First-principles data

formula, system, theory, remark, result
lone yttrium adatom on suspended monolayer 1H-TaS2 with one oxygen dopant replacing an S atom of the upper face, "adsorption from the upper side, 48 sheet atoms per supercell", rev-vdW-DF2, -, work function Φ from the vacuum level on the atom's side 4.76 eV
erbium-doped tetragonal ZrO2 (space group P42/nmc) with Er on 6.25% of its cation sites and compensating vacancies on 1.56% of its O sites, "fully relaxed Zr30Er2O63 supercell, one special quasi-random structure", r²SCAN+rVV10, -, mean Born charge of erbium 3.99 e; mean Born charge of zirconium 5.43 e; mean Born charge of oxygen -2.71 e
aluminum interstitial in amorphous Al2O3, "q = +3, average of the lowest-energy sites of the cells", r2SCAN meta-GGA, this method missed its lab check; a learned potential made the glass, distance between Al and the closest atom 1.76 Å
bare RuAl(110), "surface Ru atom (bonded to 6 Al and 4 Ru, and to Zn of the adsorbate; level with the adsorbate-free surface's top heavy atom; one of 2 alike) beside reacted ZnMe2 (split into CH3Zn (on Ru) and CH3 (on Al and Ru)), coverage 1.00 per nm²", PBEsol ΔSCF on r²SCAN+rVV10 geometries, "its lab check passed, but had no case like this; other products may be lower", Ru 3d5/2 BE shift from the substrate signal -0.09 eV